Simulation summary

gaseous MoH3Cl / r2SCAN-D4//ωB97X-D3(BJ) (remark: the singlet is spin-contaminated, so the true gap may be twice this) / energy of the singlet relative to the triplet 52.2 kJ/mol
(101) facet of SiO2 in the α-cristobalite phase capped with 4.9 OCH3 per nm², surface O atom (bonded to Si, and to Al of the adsorbate; 1.3 Å below the adsorbate-free surface's top heavy atom) beside reacted AlMe2Cl (split into CH3AlCl (on O) and C2H6 (with CH3 from the slab, with no bond to the surface)), coverage = 0.61/nm2 / r2SCAN on r2SCAN+rVV10 geometries (remark: other products may be lower) / Bader charge of O (ground state) -1.63 e / Bader charge of O (with the core hole, counting its charge) -0.90 e
hafnon (HfSiO4), complex formed by substitutional phosphorus on the silicon site and a missing oxygen atom, q = -3, point group C1 / RPBE at r2SCAN's lattice / bond length P-O (at the defect) 1.708 Å
clean GaAs(110) with adsorbed NO, molecularly adsorbed at 0.74 per nm² / HSE06-D3//r2SCAN+rVV10 (remark: the same calculation in r2SCAN+rVV10 missed its lab check) / adsorption energy (negative if bound) -0.33 eV
amorphous Al2O3 on amorphous InGaZnO4, Zn atom (bonded to 4 O at 1.83 to 2.08 Å; 4.0 Å from the defect's centre; 2.4 Å into the amorphous InGaZnO4 from the interface) at C on O's site with added H (charge +7; 4.6 Å into the amorphous InGaZnO4 from the interface) in a stack / hybrid DFT (HSE06) (remark: one small model of the interface; includes a wider rearrangement of the stack; an unsure alignment; atoms move off their sites) / intrinsic-atomic-orbital (IAO) charge of Zn (ground state) 1.52 e
monoclinic ZrO2 (P21/c), S on O's site, charge +3, spin 1/2, on the O site with 3 Zr at a mean 2.09 Å, about C1 symmetry / DD-PBE0 on HSE06 geometries (remark: this charge is never the stable one) / net spin on all the O atoms 0.43 electrons / net spin on all the S atoms 0.53 electrons / net spin on all the Zr atoms 0.04 electrons
Mo-doped Zn2SnO4 (P4122) with 3.12% of the Zn sites substituted (7.7×10²⁰ cm⁻³), dopants: neutral and periodic, site neighbors: 6 O, lattice: undoped r2SCAN, SOC: off / TASK on r2SCAN geometries (remark: the same calculation in HSE06 missed its lab check) / calculated change in the band gap (undoped host with as many electrons in jellium) -0.028 eV / rise of the absorption edge (undoped host with as many electrons in jellium) 0.858 eV / optical effective mass (undoped host with as many electrons in jellium) 0.414 m_e / unscreened plasma energy (undoped host with as many electrons in jellium) 1.60 eV
Ga7AlAs8 (F-43m, No. 216), substitutional iron on the gallium site, ordered alloy, 24g site, 4 As nearest neighbours at a mean 2.46 Å, under the growth conditions most favourable to the defect, Δμ_Fe = -0.04 eV, Δμ_Ga = -0.73 eV / r2SCAN with HSE06 band edges (remark: not checked against measurements) / formation energy with Fermi level at valence band top (charge 0) 0.93 eV / formation energy with Fermi level at valence band top (charge -1) 1.67 eV / formation energy with Fermi level at valence band top (charge -2) 3.32 eV / formation energy with Fermi level in mid gap 0.93 eV
clean C54 TiSi2(001) surface, C atom (bonded to 3 H and B, and to Ti of the surface; one of 2 alike) of intact adsorbed BMe3, coverage = 0.64/nm2 / PBEsol ΔSCF on r2SCAN+rVV10 geometries (remark: its lab check passed, but had no case like this; the thin slab distorts; the surface is metastable, as it has a lower form; a bond of the surface opens) / core-level C 1s binding energy (from the Fermi level, calibrated to one measured line) 284.32 eV
aniline adsorbed on bare InAs(110), coverage 0.64 per nm², intact / rev-vdW-DF2//r2SCAN+rVV10 (remark: the same calculation in r2SCAN+rVV10 missed its lab check) / adsorption energy (negative if bound) -1.01 eV
a 5-layer stack of BN in Ab Ca Ab Ba Ab stacking, sites lettered from the bottom, anions in capitals / rev-vdW-DF2 (remark: not checked against measurements; this method probably binds layers somewhat too strongly) / interlayer binding energy (per interface) 21.24 meV/Å²
amorphous In-Zn-O with In:Zn = 1:5, O atom (bonded to 4 Zn at 1.97 to 2.04 Å), non-defective cell, melt-quench realization 6 / LAK on r2SCAN geometries (remark: such values missed their lab check; a learned potential made the glass) / quadrupole coupling C_Q of ¹⁷O 2.64 MHz
a single Co adatom at a B step (with a triangular microfacet) of Pd(111) / DFT-PBEsol (remark: the same calculation in r2SCAN+rVV10 missed its lab check on barriers; the adatom is metastable, as it's lower once it enters or rearranges the surface) / hopping barrier on the upper terrace 0.165 eV / hopping barrier along the step's foot 0.305 eV / barrier for descending the step by a hop, from its upper edge 0.712 eV / Ehrlich-Schwoebel barrier by a hop (descent saddle less terrace saddle) 0.563 eV / barrier for descending the step by exchange, from its upper edge 0.121 eV / Ehrlich-Schwoebel barrier by exchange (descent saddle less terrace saddle) -0.028 eV
intermediate in the aqueous oxidation of the Si-Ge bond of Si(OH)3-GeH3 (a cluster model of SiGe) by H2O2 with HF, 3 further explicit waters, etchant at 1 mol/L, its parts already together, multistep oxidation; at this point: adduct / ωB97M-V/SMD//B3LYP-D4 / Si-Ge Wiberg bond order (bond to the leaving group) 0.82 / intrinsic atomic orbital charge on the central Si 1.55 e / intrinsic atomic orbital charge on the leaving Ge 0.11 e
elementary step SiH3CH3* → SiH2CH3* + H* on the F-precovered (5.1 per nm²) Si-terminated IrSi(011) surface, axes b < a < c, surface cell area 1.57 nm² / harmonic transition-state theory on rev-vdW-DF2 (remark: this method missed its lab check on clean surfaces' barriers; any barrier to entering the layer is left out) / log10 of the reaction probability per collision from the gas (300 °C, if the layer doesn't block it) 0.0
F transport along the coincidence interface of Ir(111) with TaN(0001) of WC type, Ta-terminated, 16:13 coincidence cell, rotation angle 13.9°, TaN strained by 2.7% and 2.7% / DFT (r2SCAN) (remark: this method missed its lab check; an idealized interface) / migration barrier of the interstitial F (along [-101]) 3.75 eV / migration barrier of the interstitial F (along [1-21]) 3.75 eV
Ru (P63/mmc), randomly placed Zn atoms on Ru sites, 3.1 per 100 lattice sites, atoms at rest, averaged over directions / PBEsol + Kubo-Greenwood / residual resistivity 17.4 μΩ cm / residual resistivity per defect concentration 5.6 μΩ cm per % of sites
Ni(CH2CHCH2)2* dissociating to Ni(CH2CHCH2)(CH2CCH2)* and H* on δ-Ni2Si(100) (b < a < c), Ni-terminated and precovered with 22.9 Ni/nm², surface cell area 1.05 nm² / rev-vdW-DF2 (remark: this method missed its lab check on clean surfaces' barriers; the program warned about an electronic state; the clean surface was searched harder than the layer; only an estimate, as no saddle converged; it binds differently on the clean surface) / energy of the transition state less that on the clean surface, both relative to the gas -0.63 eV
Cl substituting for Si at the coincidence interface of tetragonal MoSi2(110) with N-terminated WC-type TaN(0001), substituting for Si 1.0 Å from the interface plane, one solute atom per 0.71 nm², matched at 4:9 surface cells, rotated by 0.1°, TaN strained by 2.8% and 2.5% / DFT (r2SCAN) (remark: not checked against measurements; an idealized interface, with no sites tried inside the TaN; the solute relaxes over 1 Å off that site) / segregation energy from a substitutional site in bulk MoSi2 (negative if bound) -2.18 eV
H2O(ads) on Ir(211) at a preadsorbed hfac coverage of 1.6 nm⁻², 1.82 nm² cell, hfac: hexafluoroacetylacetonate / RPBE//rev-vdW-DF2 (remark: the same calculation in rev-vdW-DF2 missed its lab check on clean surfaces) / adsorption energy (negative if bound) -0.33 eV
diamond cubic Si (Fd-3m), S on Si's site next to interstitial N, charge 0, spin 1/2, about Cs symmetry / DD-PBE0 on HSE06 geometries (remark: the cell is far too small for this state) / net spin on all the N atoms 0.00 electrons / net spin on all the S atoms 0.04 electrons / net spin on all the Si atoms 0.96 electrons
H_i defect in amorphous In-W oxide, cation ratio In:W = 14:1, mean of the values at the individual sites / HISS (remark: a learned potential made the glass; not checked against measurements) / lowest single-hop barrier (charge +1, the proton moves to another O) 0.62 eV
CO-for-S substitution in a free-standing octahedral (1T) HfS2 monolayer / r2SCAN+rVV10 + SOC (remark: one charge is never the lowest in HSE06 (negative U); such values missed their lab check) / transition level above valence band (+2/+1) 0.79 eV / transition level below conduction band (+2/+1) 0.78 eV / transition level relative to the vacuum level (+2/+1) -5.85 eV
reaction Co(iPr-amd)2(g) + 3/2 chd(g) → Co(s) + 21/2 C2H4(g) + 4 HCN(g), chd: 1,3-cyclohexadiene, iPr-amd: N,N'-diisopropylacetamidinate / RPBE//rev-vdW-DF2 (remark: this method missed its lab check, putting depositions too far uphill) / electronic reaction energy 8.94 eV / reaction free energy with each gas at 1 bar (200 °C) -1.78 eV / reaction free energy with each gas at 1 bar (300 °C) -3.76 eV / reaction free energy with each gas at 1 bar (400 °C) -5.73 eV
MoN (Pnma, No. 62), sulfur at an interstitial site, lowest-energy site, S kicks out N and occupies its site, S coordinated by 6 Mo and 7 N, host N displaced off-lattice / DFT (r2SCAN) (remark: rough, from a coarse k-mesh) / relaxation volume 18.9 Å³
cubic Y2O3 (Ia-3), Mn on Y's site, on the Y site with 6 O neighbours at a mean 2.28 Å, net spin 4 μB at charge 0 and 5 μB at charge -1 / DD-r2SCAN (remark: such values missed their lab check) / emission width at 0 K (electron capture at charge 0) 0.71 eV
wurtzite AlN (P6_3mc, No. 186), complex formed by substitutional gallium on the aluminum site and substitutional sulfur on the nitrogen site, charge 0, spin 1/2, about Cs symmetry, nucleus: S with 3 Al at 2.21 to 2.25 Å and 1 Ga at 2.36 Å, part of the defect, 2.36 Å from the atom with the most spin / hybrid DFT (HSE06) (remark: the isotropic part lacks core polarization) / isotropic ³³S hyperfine coupling a -1.69 MHz / axial ³³S hyperfine coupling b (A∥ = a + 2b) -0.14 MHz
protolytic elimination of CH4 from B(CH3)3 + PH3 to form CH3B(CH3)PH2 in the gas phase / transition-state theory with Eckart tunneling on PW6B95-D3(BJ)//ωB97X-D3(BJ) (remark: the same calculation in ωB97M-V missed its lab check on rates) / log10 of the rate constant in cm³ molecule⁻¹ s⁻¹ (100 °C, high-pressure limit) -29.9 / log10 of the rate constant in cm³ molecule⁻¹ s⁻¹ (200 °C, high-pressure limit) -26.6 / log10 of the rate constant in cm³ molecule⁻¹ s⁻¹ (300 °C, high-pressure limit) -24.3 / log10 of the rate constant in cm³ molecule⁻¹ s⁻¹ (400 °C, high-pressure limit) -22.6
wurtzite ZnO with Li on 8.33% of the cation sites and B on 8.33% of the cation sites, stress-free, one quasi-random Zn40Li4B4O48 cell, uniform polarization reversal through the layered hexagonal structure / DFT-PBEsol (remark: the same calculation in r2SCAN+rVV10 missed its lab check; real films switch at far lower fields) / intrinsic coercive field from the path's steepest slope (forward) 17.1 MV/cm / intrinsic coercive field from the path's steepest slope (backward) 23.6 MV/cm
bare Mo(110), N atom (bonded to 2 C and Zr, and to Mo of the surface; one of 3 alike) of intact adsorbed Zr(NEtMe)4, coverage 0.65 per nm² / r2SCAN+rVV10 / bond length N-C 1.47 Å / bond length N-Zr 2.19 Å / bond length N-Mo (to the surface) 2.32 Å / height above the adsorbate-free surface's top heavy atom 2.5 Å
gaseous XeF2, name: xenon difluoride / binary-encounter-Bethe (BEB) theory on G0W0 levels//ωB97X-D3(BJ) (remark: not checked against measurements) / total electron-impact ionization cross section at 15 eV 0.301 Å² / total electron-impact ionization cross section at 20 eV 1.59 Å² / total electron-impact ionization cross section at 30 eV 3.73 Å² / total electron-impact ionization cross section at 50 eV 5.86 Å² / total electron-impact ionization cross section at 70 eV 6.61 Å² / total electron-impact ionization cross section at 100 eV 6.80 Å²
[Ga(NO3)3(H2O)3] species in an aqueous medium, octahedral, singlet, ligand bound by 3 O; ligand, in any protonation state: nitrate / B3LYP-D4/C-PCM with no outer waters / O-H bond length of the most positive H 0.974 Å / zero-point energy 331.2 kJ/mol / coordination number of Ga 6